DFT results

LAK predicts that BaZnSi (P63/mmc) (r2SCAN structure) has a G/A (ballistic) across (0001) of 0.0647 ×10¹⁵ S/m², a G/A (ballistic) across (10-10) of 0.116 ×10¹⁵ S/m², a G/A (ballistic) across (11-20) of 0.116 ×10¹⁵ S/m² and a G/A (ballistic) across (10-11) of 0.112 ×10¹⁵ S/m². r²SCAN gives Ti3Ni4 (R-3) (r2SCAN structure) a G/A (ballistic) across (0001) of 0.524 ×10¹⁵ S/m², a G/A (ballistic) across (10-10) of 0.393 ×10¹⁵ S/m², a G/A (ballistic) across (11-20) of 0.390 ×10¹⁵ S/m² and a G/A (ballistic) across (10-11) of 0.497 ×10¹⁵ S/m². HSE predicts that hexagonal KAg2 (#194) (r2SCAN structure) has a G/A (ballistic) across (0001) of 0.305 ×10¹⁵ S/m², a G/A (ballistic) across (10-10) of 0.346 ×10¹⁵ S/m², a G/A (ballistic) across (11-20) of 0.356 ×10¹⁵ S/m² and a G/A (ballistic) across (10-11) of 0.384 ×10¹⁵ S/m². GGA-PBEsol gives K2Au3 (Immm) (r2SCAN structure, axes a < b < c) a G/A (ballistic) across (111) of 0.330 ×10¹⁵ S/m². r²SCAN + SOC predicts that tetragonal SrAg2Ge2 (#139) (r2SCAN structure) has a G/A (ballistic) across (001) of 0.547 ×10¹⁵ S/m², a G/A (ballistic) across (100) of 0.425 ×10¹⁵ S/m², a G/A (ballistic) across (110) of 0.429 ×10¹⁵ S/m², a G/A (ballistic) across (101) of 0.447 ×10¹⁵ S/m² and a G/A (ballistic) across (111) of 0.437 ×10¹⁵ S/m². r²SCAN gives cubic LuCu5 (r2SCAN structure) a G/A (ballistic) across (001) of 0.543 ×10¹⁵ S/m², a G/A (ballistic) across (110) of 0.574 ×10¹⁵ S/m² and a G/A (ballistic) across (111) of 0.562 ×10¹⁵ S/m². HSE gives tetragonal Ta3B2 (#127) (remark: not checked against measurements) a G/A (ballistic) across (001) of 0.599 ×10¹⁵ S/m², a G/A (ballistic) across (100) of 0.439 ×10¹⁵ S/m², a G/A (ballistic) across (110) of 0.431 ×10¹⁵ S/m², a G/A (ballistic) across (101) of 0.549 ×10¹⁵ S/m², a G/A (ballistic) across (111) of 0.519 ×10¹⁵ S/m² and a ⟨G/A⟩ in the ballistic limit, averaged over all plane normals of 0.480 ×10¹⁵ S/m². r²SCAN predicts that L21 Ni2CuSb (r2SCAN structure) (remark: the lattice has imaginary phonons at 295 K in one or more functionals) has a G/A (ballistic) across (001) of 1.00 ×10¹⁵ S/m², a G/A (ballistic) across (110) of 0.973 ×10¹⁵ S/m² and a G/A (ballistic) across (111) of 0.986 ×10¹⁵ S/m². GGA-PBEsol predicts that orthorhombic Ni3Sb (#59) (r2SCAN structure, axes a < c < b) has a G/A (ballistic) across (111) of 0.890 ×10¹⁵ S/m². r²SCAN gives ullmannite (nickel antimony sulfide) (r2SCAN structure) a G/A (ballistic) across (001) of 0.271 ×10¹⁵ S/m², a G/A (ballistic) across (110) of 0.257 ×10¹⁵ S/m² and a G/A (ballistic) across (111) of 0.257 ×10¹⁵ S/m². LAK predicts that hexagonal HfPtAl (#189) (r2SCAN structure) has a G/A (ballistic) across (0001) of 0.646 ×10¹⁵ S/m², a G/A (ballistic) across (10-10) of 0.332 ×10¹⁵ S/m², a G/A (ballistic) across (11-20) of 0.326 ×10¹⁵ S/m² and a G/A (ballistic) across (10-11) of 0.590 ×10¹⁵ S/m². r²SCAN gives hexagonal Ba3Ga2Al3 (#194) (r2SCAN structure) a G/A (ballistic) across (0001) of 0.230 ×10¹⁵ S/m², a G/A (ballistic) across (10-10) of 0.229 ×10¹⁵ S/m², a G/A (ballistic) across (11-20) of 0.230 ×10¹⁵ S/m² and a G/A (ballistic) across (10-11) of 0.239 ×10¹⁵ S/m². r²SCAN gives tetragonal Ta5Ga3 (#140) (r2SCAN structure) a G/A (ballistic) across (001) of 0.452 ×10¹⁵ S/m², a G/A (ballistic) across (100) of 0.263 ×10¹⁵ S/m², a G/A (ballistic) across (110) of 0.255 ×10¹⁵ S/m², a G/A (ballistic) across (101) of 0.434 ×10¹⁵ S/m² and a G/A (ballistic) across (111) of 0.414 ×10¹⁵ S/m². LAK predicts that orthorhombic MoCo2B4 (#71) (r2SCAN structure, axes a < b < c) has a G/A (ballistic) across (001) of 0.390 ×10¹⁵ S/m², a G/A (ballistic) across (100) of 0.505 ×10¹⁵ S/m², a G/A (ballistic) across (010) of 0.602 ×10¹⁵ S/m², a G/A (ballistic) across (110) of 0.578 ×10¹⁵ S/m², a G/A (ballistic) across (101) of 0.502 ×10¹⁵ S/m² and a G/A (ballistic) across (011) of 0.591 ×10¹⁵ S/m². GGA-PBEsol predicts that hexagonal Ta5Ge3B (#193) (r2SCAN structure) has a G/A (ballistic) across (0001) of 0.560 ×10¹⁵ S/m², a G/A (ballistic) across (10-10) of 0.415 ×10¹⁵ S/m², a G/A (ballistic) across (11-20) of 0.419 ×10¹⁵ S/m² and a G/A (ballistic) across (10-11) of 0.501 ×10¹⁵ S/m². LAK gives LaTiGe3 (P63/mmc) (r2SCAN structure) a G/A (ballistic) across (0001) of 0.243 ×10¹⁵ S/m², a G/A (ballistic) across (10-10) of 0.230 ×10¹⁵ S/m², a G/A (ballistic) across (11-20) of 0.233 ×10¹⁵ S/m² and a G/A (ballistic) across (10-11) of 0.227 ×10¹⁵ S/m².